Simulation summary

We ran r2SCAN with HSE06 band edges on Ba on Rb's site in Rb2PdF6 [Fm-3m] (remark: further charges may be stable; Its formation energy is below zero at every Fermi level, so either the crystal takes up this defect in bulk, or a competing phase that would limit it isn't listed) and found that its photoluminescence linewidth at 300 K for recombination of a valence-band hole with the defect in charge state 0 is 0.73 eV.
We ran r2SCAN+rVV10 with HSE06 band edges on a sulfur self-interstitial (Sᵢ) in TiBa₃S₅ [I4/mcm] and found that its photoluminescence linewidth at 300 K for recombination of a valence-band hole with the defect in charge state -2 is 0.53 eV.
When nitrogen-site carbon (C_N) in ordered Ga₀.₂₅Al₀.₇₅N [Pmn2₁] (on the 2a site, fractional coordinates 0, 0.17, 0.39) is calculated with r2SCAN with HSE06 band edges, the photoluminescence linewidth at 300 K for recombination of a conduction-band electron with the defect in charge state 0 is 0.59 eV.
When Sb on Ge's site in stannite Cu2ZnGeS4 [I-42m] is calculated with r2SCAN with HSE06 band edges, the photoluminescence linewidth at 300 K for recombination of a conduction-band electron with the defect in charge state +1 is 0.32 eV.
When tellurium on the zinc site (Te_Zn) in ordered ZnTe₀.₅Se₀.₅ [R3m] (on the 3a site, fractional coordinates 0, 0, 0) is calculated with r2SCAN+rVV10 with HSE06 band edges, the photoluminescence linewidth at 300 K for recombination of a conduction-band electron with the defect in charge state +1 is 0.33 eV.
We ran r2SCAN+rVV10 with HSE06 band edges on germanium on the indium site (Ge_In) in InCuGeSe₄ [I-4] and found that its photoluminescence linewidth at 300 K for recombination of a valence-band hole with the defect in charge state 0 is 0.30 eV.
When Ta on Tb's site in TbTaO4 [C2/c] is calculated with r2SCAN with HSE06 band edges (remark: further charges may be stable), the photoluminescence linewidth at 300 K for recombination of a valence-band hole with the defect in charge state +1 is 0.65 eV.
When hydrogen at an interstitial site (Hᵢ) in CuP₁₀ [P-1] is calculated with r2SCAN+rVV10 with HSE06 band edges, the photoluminescence linewidth at 300 K for recombination of a valence-band hole with the defect in charge state -1 is 0.32 eV.